Calculated properties

[r²SCAN] indium aluminum phosphide (InAlP2) [I-42d, #122], neutral missing Al atom, in the aluminum-rich limit (remark: ends as P on Al's site beside a vacancy of P): defect formation energy = 4.94 eV
[r2SCAN with HSE06 band edges] calcium hafnium titanium oxide (CaHfTi2O7) [P-1, #2], Pm atom occupying a Ca lattice site, 2i site at (0.25, 0.5, 0.5), under the growth conditions most favorable for the defect (remark: further charges may be stable): formation energy (charge +1, Fermi level at VBM) = -4.01 eV
[r2SCAN with HSE06 band edges] BaGeO6Te [P312, #149], Te-on-Ge antisite (remark: further charges may be stable): E(2+/0) - E_VBM = 3.14 eV, E_CBM - E(2+/0) = 1.89 eV
[r²SCAN] Ru5Si3 [Pbam], (100) surface, ending in half a plane of RuSi over Si: γ_surf = 2.48 J m⁻²
[HSE] zinc-blende CdTe, missing Cd atom complexed with a Br atom occupying a Te lattice site: metastable E(1+/0) - E_VBM = 0.45 eV, metastable donor ionization energy (1+/0) = 1.07 eV, metastable acceptor ionization energy (0/1-) = 0.19 eV, metastable E_CBM - E(0/1-) = 1.32 eV
[HSE] C-type O3Y2, Zn atom occupying an Y lattice site (remark: the host may rearrange around Zn_Y(+1); the host may rearrange around Zn_Y(+2)): E(2+/1+) - E_VBM = 0.21 eV, E_CBM - E(2+/1+) = 5.45 eV
[r2SCAN with HSE06 band edges] zircon-type LuO4V, Lu self-interstitial, under the most favorable growth conditions for the defect (remark: further charges may be stable): formation energy (charge +3, Fermi level at VBM) = -5.38 eV, formation energy (charge +2, Fermi level at VBM) = -2.71 eV, formation energy (charge +1, Fermi level at VBM) = 0.53 eV
[r2SCAN with HSE06 band edges] BLi3S3 [Pnma, #62], missing S atom, 4c site (0.3, 0.25, 0.16): E(2+/1+) - E_VBM = 1.72 eV, E_CBM - E(2+/1+) = 2.42 eV, E(1+/0) - E_VBM = 1.88 eV, donor ionization energy (1+/0) = 2.26 eV